First-principles data

Co1 Ti2 (I4/mcm, no. 140) was studied in r2SCAN, where its N(E) within ~0.4 eV of EF equals 1.183 states/eV per atom.
Bi substituting for Pd in kotulskite (PdTe) (P63/mmc) (12.5% Bi) was studied in optB86b-vdW, where its N(E) within ~0.4 eV of EF equals 0.558 states/eV per atom.
Within TM, a neutral interstitial carbon atom in Cu1 In2 Pt9 (P4/mmm, no. 123) (24-atom supercell) is found to have a N(E) within ~0.4 eV of EF of 0.694 states/eV per atom.
Niobium-site rhenium in β-W-type Nb3In (site fraction 1/24) was studied in HSE06, where its N(E) within ~0.4 eV of EF equals 0.991 states/eV per atom.
W2NCl8 (P-1) was studied in r2SCAN, where its N(E) within ~0.4 eV of EF equals 0.484 states/eV per atom.
Tellurium-site phosphorus in Te1 Zr7 (Fm-3m, no. 225) (site fraction 1/4) was studied in LDA, where its N(E) within ~0.4 eV of EF equals 1.210 states/eV per atom.
Within r²SCAN+SOC, PtPd3Ag2 (P21/m) is found to have a N(E) within ~0.4 eV of EF of 0.904 states/eV per atom.
Within r2SCAN, cobalt-site gallium (site 1 of 2) in Co4 Ni15 Pt1 (P4/mmm, no. 123) (doped with 12.5% gallium) is found to have a N(E) within ~0.4 eV of EF of 1.030 states/eV per atom, a spin polarization near the Fermi level of -70.27 %, a net spin magnetic moment per cell of 35.26 Bohr magnetons and a maximum local spin moment of 2.082 Bohr magnetons.
Gold-site nickel (4-fold site) in Al1 Au2 Ba1 Ga1 (Cmme, no. 67) (site fraction 1/12) was studied in HSEsol, where its N(E) within ~0.4 eV of EF equals 0.449 states/eV per atom.
Vanadium-site iron (site 2 of 3) in Nb1 O8 V3 (Cm, no. 8) (doped with 16.7% iron) was studied in PBEsol, where its N(E) within ~0.4 eV of EF equals 0.475 states/eV per atom, its spin polarization near the Fermi level equals 25.82 %, its net spin magnetic moment per cell equals 8.817 Bohr magnetons and its maximum local spin moment equals 3.263 Bohr magnetons.
L12 titanium trialuminide (Pm-3m, no. 221) was studied in LDA, where its N(E) within ~0.4 eV of EF equals 0.574 states/eV per atom.
A neutral interstitial oxygen atom in Mg1 Mo2 Si2 (P4/mbm, no. 127) (30-atom supercell) was studied in HSE06, where its N(E) within ~0.4 eV of EF equals 0.167 states/eV per atom.
Hf substituting for Ta (next to 7 Al, 5 Cu, 1 Ta and 3 W) in Ta3WCu4Al4 (Cm) (1 in 9) was studied in PBEsol, where its N(E) within ~0.4 eV of EF equals 0.467 states/eV per atom.
Within r2SCAN, a neutral Ru-on-Ni antisite in RuIr6Ni (P4/mmm) (32-atom cell) is found to have a N(E) within ~0.4 eV of EF of 0.954 states/eV per atom.
Within WC, Ti6SiC2 (P-6) is found to have a N(E) within ~0.4 eV of EF of 0.665 states/eV per atom.
Within BEEF-vdW, a neutral O vacancy in RhPdO2 (R-3m) (28-atom cell) is found to have a N(E) within ~0.4 eV of EF of 0.344 states/eV per atom.